Computed values

Ta2N in P-3m1, randomly placed O atoms on N sites, 12.1 per 100 lattice sites, or 36% of the N sites by PBEsol (remark: a cell changed shape, which a film might not allow) => root-mean-square displacement of atoms from their ideal lattice positions 0.21 Å, largest principal strain against the perfect crystal at equal volume (in any cell, uncertain by up to 2 points) 14.3 %